Calculated properties

Formula; Space group; System; Method; Change in volume [%]
rhombohedral strontium mercury cadmium germanide (Sr₄HgCdGe₂); R-3m; at 4 GPa; PBEsol; -8.568
rhombohedral barium lanthanum tantalum oxide (Ba₂LaTaO₆); R-3; at 16 GPa; PBE; -10.06
tetragonal indium gold oxide (InAuO); P-42m; at 2 GPa; PBEsol; -2.719
tetragonal ordered Sc₀.₅In₀.₅N; I4₁/amd; at 5 GPa; PBEsol; -2.416
trigonal Li-Ag-Sn compound LiAgSn₂; P-3m1; at 2 GPa; PBE; -5.849
trigonal sodium tantalum niobium oxide (Na₃TaNb₂O₉); P-3m1; at 5 GPa; PBE; -2.514
tetragonal tin magnesium sulfide (SnMgS₂); P4mm; at 4 GPa; rev-vdW-DF2; -12.71
tetragonal lead zirconium niobium oxide (Pb₂ZrNbO₆); P4/mmm; at 5 GPa; PBEsol; -2.588
ZnGeNAs; P3m1; at 7.5 GPa; PBE; -7.806
tetragonal Sb₂S₂Te; I4/mmm; at 3 GPa; PBE; -5.381
rhombohedral ruthenium cobalt silicide (RuCo₃Si₈); R-3m; at 6 GPa; r2SCAN; -2.836
trigonal SnSi₂CGe₂; P3m1; at 4 GPa; rev-vdW-DF2; -5.093
hexagonal thorium antimonide (Th₅Sb₃); P6₃/mcm; at 8 GPa; r2SCAN; -8.246
tetragonal Ta₂Nb₂CN₃; P4/mmm; at 6 GPa; r2SCAN; -1.717
hexagonal gallium arsenide (GaAs); P6₃/mmc; at 4 GPa; PBEsol; -4.477
AlB2-type MgB₂; -; at 3 GPa; PBE; -1.979